r²SCAN gives NaCl-type InAs a calculated band gap of 0.00 eV. In the lab, InAs (phase not stated) shows a band gap of 0.36 eV (typical value).

HSE gives TlY2CuS4 [Cmcm] a calculated band gap of 1.78 eV.

DD-r²SCANH with spin-orbit coupling predicts that orthorhombic Ga2CaTe4 [#66] has a calculated band gap of 1.03 eV.

HSE gives monoclinic Mg2Na2O3 [#14] a calculated band gap of 4.22 eV.